HBr adsorbed on Si/Ti-terminated C54-TiSi2(131) (axes a < b < c) | r2SCAN+rVV10//rev-vdW-DF2 (remark: the same calculation in rev-vdW-DF2 missed its lab check; some starts fell apart, so it may be short-lived) | E$_{ad}$ (negative = bound): -0.22 eV
wurtzite Al$_{0.75}$Sc$_{0.25}$N with 8.33% Ti on the cation sublattice and 8.33% C on the anion sublattice, fully relaxed Al$_{32}$Sc$_{12}$Ti$_4$C$_4$N$_{44}$ supercell, one special quasi-random structure | r2SCAN+rVV10 | average Born effective charge of Al perpendicular to the c axis: 2.65 e | average Born effective charge of Al along the c axis: 2.79 e | average Born effective charge of Ti perpendicular to the c axis: 3.18 e | average Born effective charge of Ti along the c axis: 3.64 e | average Born effective charge of Sc perpendicular to the c axis: 3.10 e | average Born effective charge of Sc along the c axis: 3.43 e
the gas-phase reaction SiH2I2 → SiHI2 + H | a collision-limit estimate on CCSD(T)//PBE0-D3(BJ) (remark: not checked against measurements) | log10(k∞,max/s⁻¹) at 200 °C: -23.1 | log10(k∞,max/s⁻¹) at 300 °C: -16.1 | log10(k∞,max/s⁻¹) at 400 °C: -11.1
hydroxylated monoclinic HfO2(001), with 7.6 bridging OH per nm², after adsorbing 7.6 HCl per nm², removal of one surface atom as HfCl4(g), 1.05 nm² cell | r2SCAN+rVV10 (remark: not checked against measurements; an upper bound) | lowest removal energy found among the sites, with any ligands supplied by the surface: 4.17 eV
antipolar Pbca Hf$_{0.5}$Zr$_{0.5}$O$_2$ (010) slab in vacuum (6 cation layers), indices in the a, b, c = 10.0, 5.2, 5.1 Å setting, Hf/Zr alternating plane by plane, after adsorption of 5 H$_2$O per side per 51 Å² cell | LDA on r2SCAN+rVV10 geometries (remark: not checked against measurements) | E − E$_{ref}$ (ref.: bulk monoclinic P21/c with isolated H$_2$O at 0 K): -158.4 meV per cation | parent-crystal ΔE vs. bulk monoclinic (P21/c): 26.8 meV per cation
germanium, Cu$_\text{Ge}$ center, total magnetization (μB): 1 for q = -2, 0 for q = -3 | HISS (remark: such values missed their lab check) | Franck–Condon shift d$_{FC}$ in charge state -2, from the geometry of charge state -3: 0.10 eV | Huang–Rhys S of the final charge state -2 after a vertical transition at the geometry of charge state -3: 8.2 | ħω_eff, charge state q = -2, along the -2/-3 configuration coordinate: 13 meV | Franck–Condon shift d$_{FC}$ in charge state -3, from the geometry of charge state -2: 0.11 eV | Huang–Rhys S of the final charge state -3 after a vertical transition at the geometry of charge state -2: 8.8 | ħω_eff, charge state q = -3, along the -2/-3 configuration coordinate: 13 meV
*MoCl$_4$ + *Al → *MoCl$_3$ + *AlCl on Mo(111) | harmonic transition-state theory on r2SCAN+rVV10//rev-vdW-DF2 (remark: the same calculation in rev-vdW-DF2 missed its lab check on barriers; only an estimate, as no saddle converged) | log₁₀(k$_1$/s⁻¹), forward step, per site with θ = 1 for each adsorbed reactant, T = 200 °C: 5.7 | log₁₀(k$_1$/s⁻¹), forward step, per site with θ = 1 for each adsorbed reactant, T = 300 °C: 7.1 | log₁₀(k$_1$/s⁻¹), forward step, per site with θ = 1 for each adsorbed reactant, T = 400 °C: 8.1 | log10 of the reverse reaction rate per site in s⁻¹ at unit coverages and 300 °C: -9.1
TaPt2 (Cmcm), r2SCAN structure, axes c < b < a | HSE06 | mean Fermi velocity v$_F$: 7.12 ×10⁵ m/s
the gas-phase reaction Bi(NEt2)3 + NH3 → Bi(NH2)(NEt2)2 + HNEt2 | ωB97M-V//PBE0-D3(BJ) (remark: not checked against measurements) | enthalpy change of the reaction at 298 K: 4.2 kJ/mol | G(products) − G(reactants) at 298 K and 1 bar: -11 kJ/mol | G(products) − G(reactants) at 500 K and 1 bar: -22 kJ/mol | G(products) − G(reactants) at 700 K and 1 bar: -34 kJ/mol
gaseous Mo(O)EtCl, name: chloro(ethyl)oxomolybdenum | r2SCAN-D4//ωB97X-D3(BJ) (remark: not checked against measurements) | VDE of the anion after isomerisation: 2.27 eV
NO/r-TiO$_2$(110) (clean), molecular adsorption, coverage 0.87 nm⁻² | r2SCAN+rVV10 | adsorbate charge state from Bader charge analysis (net charge, electron gain negative): 0.05 e | shift in the local vacuum level above the surface upon adsorption: -0.31 eV | absolute Hirshfeld spin moment of the adsorbate: 0.89 μ_B
wurtzite Al0.75Sc0.25N with Ga on 16.7% of the cation sites, (0001) film at -3% biaxial strain, one quasi-random Al28Sc12Ga8N48 cell, uniform polarization reversal through the layered hexagonal structure | r²SCAN | P$_s$ along c (ΔP/2): 135.2 μC/cm2
Co(cyclo[C(CHCH$_3$)CHCHCHCH])* → Co* + cyclo[C(CHCH$_3$)CHCHCHCH]* on Si-terminated CoSi$_2$(111) | harmonic transition-state theory on rev-vdW-DF2 (remark: this method missed its lab check on barriers; the program warned about an electronic state) | 200 °C forward rate constant, log10(k/s⁻¹): -1.3 | 300 °C forward rate constant, log10(k/s⁻¹): 1.2 | 400 °C forward rate constant, log10(k/s⁻¹): 2.9 | log10 of the reverse reaction rate per site in s⁻¹ at unit coverages and 300 °C: 8.4
gas-phase reaction GeMeF3 → GeMeF2 + F | a collision-limit estimate on r2SCAN-D4//PBE0-D3(BJ) (remark: not checked against measurements) | log10(k∞,max/s⁻¹) at 200 °C: -40.5 | log10(k∞,max/s⁻¹) at 300 °C: -30.3 | log10(k∞,max/s⁻¹) at 400 °C: -23.1
bare NiSi(010), in the setting Pnma, whose b is the shortest axis, surface Ni atom (bonded to 5 Si, and to Al of the adsorbate; 0.1 Å below the adsorbate-free surface's top heavy atom) beside intact adsorbed AlEt3, coverage 0.89 per nm² | r2SCAN on r2SCAN+rVV10 geometries (remark: the thin slab distorts; the surface is metastable, as it has a lower form; at best metastable, as a reacted form is lower) | Bader charge on Ni in the ground state: -0.54 e | Bader charge of Ni with the core hole (hole charge included): -0.12 e
the gas-phase dissociative electron attachment e⁻ + WO2Cl → WOCl + O⁻ | CCSD(T)//ωB97X-D3(BJ) (remark: not checked against measurements; some of this molecule's thresholds have a large triples correction) | thermochemical threshold at 0 K: 5.72 eV
a-SiO$_2$ with an OH site density of 4.1 sites/nm², Mo(CO)6 adsorbed, lateral cell area: 1.45 nm² | transition-state theory on HSE06-D3(BJ)//r2SCAN+rVV10 (remark: not checked against measurements; one patch of a glass that a learned potential made; the slab has a lower form) | activation energy of non-dissociative desorption at 250 °C (Arrhenius): 0.78 eV | common logarithm of k$_{des}$ in s⁻¹ for the molecularly adsorbed species leaving intact at 150 °C: 8.3 | common logarithm of k$_{des}$ in s⁻¹ for the molecularly adsorbed species leaving intact at 250 °C: 10.1 | common logarithm of k$_{des}$ in s⁻¹ for the molecularly adsorbed species leaving intact at 350 °C: 11.3 | common logarithm of k$_{des}$ in s⁻¹ for the molecularly adsorbed species leaving intact at 450 °C: 12.1
low-density non-crystalline InGaZnO$_4$ (mass density 5.53 g/cm³), O atom (bonded to 4 In; 3.57 Å from the defect) at interstitial H (charge -1; as a hydroxyl; nearest metals In at 2.6 Å, In at 2.7 Å, In at 2.9 Å, Ga at 3.1 Å and In at 3.3 Å) | r²SCAN (remark: such values missed their lab check; a learned potential made the glass; metals trap two of the electrons, and in HSE06 such forms are almost never as stable as charge +1) | nuclear quadrupole coupling constant C_Q of ¹⁷O: 3.78 MHz | quadrupolar asymmetry: 0.41
hexagonal indium nitride (P6$_3$mc), Y replacing In at the I$_2$ fault, (0001) plane,, defect charge of 0 | r²SCAN (remark: not checked against measurements) | segregation energy at the site closest to the fault plane (negative = bound): 0.066 eV | segregation energy at the lowest-energy site near the fault (negative = bound): 0.007 eV | change in fault energy per 1% of sites, estimated for a dilute random solid solution: 2.7 mJ/m²
gas-phase reaction GaEt3 + H2O → GaEt2(OH) + C2H6 | r2SCAN-D4//PBE0-D3(BJ) (remark: not checked against measurements) | enthalpy change of the reaction at 298 K: -95.8 kJ/mol
vacancy-compensated Ba-doped ZrO$_2$ (monoclinic, P21/c) with 3.12% Ba on cation sites and 1.56% vacancies on O sites, Zr$_{31}$BaO$_{63}$ SQS supercell, one configuration, matched to the polar phase's (001) plane at +3% biaxial strain, own lowest-energy orientation | r2SCAN+rVV10 (remark: not checked against measurements) | total energy difference with respect to the Pca2_1 ferroelectric film: -75.3 meV per formula unit
perovskite SrTiO$_3$ with 1 V_Ti + 2 V_O per 4 f.u., stress-free P1 cell, most stable ordering found, pseudocubic frame with a ≤ b ≤ c, single-domain state at 0 K, strain held fixed | PBEsol (remark: the same calculation in r2SCAN+rVV10 missed its lab check; functionals disagree on whether it's polar; seems to include a switch that may be irreversible; the cell is polar, so this may be a frozen ferroelectric's response; omits the quantum motion that keeps real SrTiO3 non-polar) | large-signal ε$_r$ (E ∥ c, ±1 MV/cm): 119 | field-induced polarization at 1 MV/cm along c (stiffer field polarity): 4.12 μC/cm2 | energy-storage density W at E = 1 MV/cm (E ∥ c, stiffer polarity): 1.83 J/cm³ | P$_{ind}$ (1 MV/cm, c axis, softer polarity): 16.75 μC/cm2 | stored energy density at 1 MV/cm along c (softer field polarity): 1.88 J/cm³
amorphous Si3N4 with 4.3 NH2 and 4.3 NH per nm², reaction [C2H3O2]* + MoO2Cl2 → Cl* + [C2H3O2]MoO2Cl at a full inhibitor layer of acetic acid (bound by AcOH + NH2* → C2H3O2* + NH3; 4.3 per nm²), less one molecule per cell,, 1.16 nm² cell, gas at 10 Pa | transition-state theory on r2SCAN+rVV10 (remark: not checked against measurements; from a constrained structure, not a true saddle; its edge-sharing tetrahedra may be unusually reactive; one patch of a glass that a learned potential made; the slab has a lower form; with estimated vibrations) | log10 of the first-order pre-exponential factor for reaction of the adsorbed species in s⁻¹ at 400 °C: 13.2 | lg(k/s⁻¹) for the reaction starting from the adsorbed state, 400 °C: -1.6
surface dissociation step H$_2$(ad) → 2 H(ad) on ruthenium(0001) with a pre-existing oxygen coverage of 7.9 atoms per nm², simulation cell of 1.02 nm² in the surface plane | r2SCAN+rVV10//rev-vdW-DF2 (remark: not checked against measurements) | energy change of the surface reaction, each species adsorbed on its own: -0.12 eV
bare Au(111) surface, ordered monolayer of the thiol C2H6S (R-SH → RS* + ½ H2, R = ethyl), coverage 3.92 molecules nm⁻², 2 per surface cell | BEEF-vdW on rev-vdW-DF2 geometries (remark: not checked against measurements; without the herringbone reconstruction) | substrate workfunction (WF) before SAM deposition: 5.39 eV
the gas-phase dissociative ionization e⁻ + ScCl3(C2H4) → ScCl3 + C2H4⁺ + 2 e⁻ | r2SCAN-D4//ωB97X-D3(BJ) (remark: not checked against measurements) | thermochemical threshold at 0 K: 11.01 eV
bilayer-stepped 4H-SiC(0001), otherwise H-saturated, reaction SiCl2(g) → SiCl2* (addition to dangling bonds; one Si atom bonds to the bare site) at a bare C atom at a step's edge, neighbouring C site occupied by H, cell area 2.62 nm² | ωB97M-V//r2SCAN+rVV10 (remark: not checked against measurements) | ΔE$_{ads}$ before reaction (negative if bound): -0.36 eV | overall reaction energy, from the separated reactants to the product: -1.62 eV
bare MgO(100) surface, intact adsorbed Si2Cl6, coverage 0.71 × 10¹⁴ cm⁻² | r2SCAN on r2SCAN+rVV10 geometries (remark: a bond of the surface opens) | vacuum level with the adsorbate relative to that of the adsorbate-free surface: 1.05 eV
ZrO$_2$ with an amorphous structure, reaction Zr-O + HCl → Zr-Cl + H-O of one molecule with one Zr-O bond, breaking one 2 Å bond, chosen for its low saddle-point energy, between an attacked Zr with 6 O ligands and a leaving O linking 2 Zr at an angle of 146° | r2SCAN+rVV10 (remark: a learned potential made the glass; other bonds change too; the molecule falls apart with next to no barrier; the attacked bond doesn't fully break) | ZPE correction to ΔE$_{rxn}$ (relative to the separated gas molecule and glass): 0.18 eV
Si(100)-2×1 fully terminated by H–Si–Si–H dimers, reaction Si-H* + SiH4 → Si-SiH3* + H2 (ligand exchange on a hydrogen-ended surface), periodic cell with a 1.18 nm² cross section | transition-state theory on rev-vdW-DF2//r2SCAN+rVV10 (remark: not checked against measurements) | lg(r/s⁻¹) per vacant site for reaction from the gas phase at 100 °C and 1 Torr: -26.2 | lg(r/s⁻¹) per vacant site for reaction from the gas phase at 200 °C and 1 Torr: -20.0 | lg(r/s⁻¹) per vacant site for reaction from the gas phase at 300 °C and 1 Torr: -15.9 | lg(r/s⁻¹) per vacant site for reaction from the gas phase at 400 °C and 1 Torr: -13.0 | log10 of the rate constant (s⁻¹) for reaction from the adsorbed state at 100 °C: -19.7 | log10 of the rate constant (s⁻¹) for reaction from the adsorbed state at 200 °C: -13.1
gas-phase ion-pair formation e⁻ + AlMe3(NCMe) → AlMe2(NCMe)⁺ + CH3⁻ + e⁻, NCMe: acetonitrile | PBE0-D3(BJ)//ωB97X-D3(BJ) (remark: not checked against measurements) | thermochemical threshold at 0 K: 8.16 eV
an O vacancy with added F near the interface of amorphous SiO2 on amorphous InGaZnO4 (model 2), 3.4 Å into the amorphous InGaZnO4 from interface 2 | r²SCAN (remark: one site in one model; shallow levels aren't counted) | q for E$_{VBM}$ ≤ E$_F$ ≤ E$_{CBM}$ in a-InGaZnO$_4$: 1 e